Simulation summary

single Ru adatom on Cu(111) with Al in a quarter of its top layer | r2SCAN+rVV10 (remark: functionals disagree on its spin; the added element's arrangement is assumed) | shortest adatom–Cu bond length at the global-minimum site: 2.39 angstrom | adatom height at the lowest-energy site, relative to the outermost atom of the clean surface: 1.71 angstrom | Bader charge q in the most favorable site: -0.33 e | absolute Hirshfeld spin moment of the adatom at its most stable site: 2.21 μ_B